{"formula": "amorphous phase of Hf2Si2O5N2", "case": "reaction Hf-N + HCl → Hf-Cl + H-N of one molecule with one Hf-N bond, mean over 3 typical bonds", "xc": "PBE0-D3(BJ) on r²SCAN+rVV10 geometries", "remark": "the same calculation in r2SCAN+rVV10 missed its lab check on reaction energies; a learned potential made the glass; the search is unsure in glasses with a metal; many such bonds gave no path; at some sites the attacked bond doesn't fully break; at some sites it includes a lasting rearrangement of the glass", "reaction energy (from the free gas and the empty glass, negative if favourable) [eV]": 0.45}
{"formula": "ScF3(100), fivefold site", "case": "ligand transfer F* + In(CH3)3 → CH3* + InF(CH3)2, which hands CH3 to a top Sc atom (originally bonded to 5 F), 1.62 nm² cell", "xc": "r²SCAN+rVV10", "remark": "not checked against measurements; the product has a lower form", "reaction energy (from the separated reactants to the separated products) [eV]": 1.92}
{"formula": "amorphous Si3N4 with 4.3 NH2 and 4.3 NH per nm²", "case": "etch step (*N)3Si(NH2) + HF(g) → (*N)3SiF + NH3(g) (HF replacing NH2, with a neighbouring group of the surface as the proton's relay), at the Si that starts bonded to N at 1.72, N at 1.75, N at 1.77 and N at 1.77 Å, whose 1.72 Å bond breaks, 1.16 nm² cell", "xc": "RPBE//r²SCAN+rVV10", "remark": "not checked against measurements; its edge-sharing tetrahedra may be unusually reactive; one patch of a glass that a learned potential made; one site of one small amorphous model; the surface is metastable, as it has a lower form", "reaction energy (from the separated reactants to the separated products) [eV]": -1.18, "reaction energy (from the separated reactants to the adsorbed products, before desorption) [eV]": -1.16, "desorption energy of the gaseous product [eV]": -0.02}
{"formula": "the reaction CH3CNCH3* → CH3NCCH2* + H* on Al-terminated Ni2Al3(10-11)", "xc": "rev-vdW-DF2", "remark": "not checked against measurements", "reaction energy (each species adsorbed separately) [eV]": -0.15}
{"formula": "reaction dmap* + CH3CH2OH* → Hdmap* + CH3CH2O* on Cu(111)", "case": "Hdmap: 1-dimethylamino-2-propanol, dmap: 1-dimethylamino-2-propoxide", "xc": "r²SCAN+rVV10//rev-vdW-DF2", "remark": "not checked against measurements", "reaction energy (each species adsorbed separately) [eV]": 0.29}
{"formula": "reaction Mo((CH3)3CN)2(N(CH3)2)* → Mo((CH3)3CN)(N(CH3)2)* + (CH3)3CN* on Mo/Si-terminated tetragonal MoSi2(110)", "xc": "RPBE//rev-vdW-DF2", "remark": "this method puts whole depositions too far uphill", "reaction energy (each species adsorbed separately) [eV]": -0.72}
{"formula": "the reaction CHCHO* + O* → CHCO* + OH* on Rh(100)", "xc": "rev-vdW-DF2", "remark": "not checked against measurements", "reaction energy (each species adsorbed separately) [eV]": -0.16}
{"formula": "otherwise clean Si(001)-2×1", "case": "reaction SiH2Cl* → SiHCl* + H* (decomposition of an adsorbed fragment; the group's H moves to a surface Si atom that is three or more bonds from its site, and its Si atom bonds to a surface Si atom that is two bonds from its site) at the two atoms of one dimer (Si-SiH2Cl and Ge-Cl), 2.36 nm² cell", "xc": "HSE06-D3(BJ)//r²SCAN+rVV10", "remark": "not checked against measurements; a bare dimer is flat rather than buckled in some state; the reference surface relaxed to a lower form", "reaction energy [eV]": -0.47}